Calculated properties

Compound  Symmetry  System  Method  Remark  Result
AuZn5  P21/m, #11  ε_biax = -2.25% in the (010) plane  GGA-PBEsol  -  density of states within about 0.4 eV of the Fermi level 0.266 states/eV per atom; energy relative to the unstrained cell 5.094 meV/atom; mean in-plane stress, positive in tension -2.411 GPa
Ga2AsBi  I-42d  -  GGA-PBEsol  without LO-TO splitting  highest zone-center phonon 245 cm-1
CuPd3Pt2  P4/mmm, #123  +1.6% axial strain in the [100] direction  r²SCAN  -  density of states within about 0.2 eV of the Fermi level 1.413 states/eV per atom; energy relative to the unstrained cell 1.693 meV/atom; uniaxial stress, positive in tension 2.351 GPa
Al4CuNi  C2/m, #12  -  GGA-PBEsol  -  density of states within about 0.2 eV of the Fermi level 0.411 states/eV per atom
Al2NbTi3  P4/mmm, #123  -  PET-OMat-S (machine-learned potential)  -  lowest optical phonon at the zone centre (negative if imaginary) 140.2 cm⁻¹
Mg2PbSeTe2  Cm, #8  -  optB86b-vdW  doubtful: it includes the strain energy of another functional's geometry  formation energy -0.72 eV/atom
B8 baria  -  pressure: 12 GPa  HSE06  doubtful: two programs disagree under PBEsol  hole mass (harmonic mean over directions) 0.961 m_e
Cu2S3Zr  P21/m, #11  -  rVV10  -  volume 19.7 Å³/atom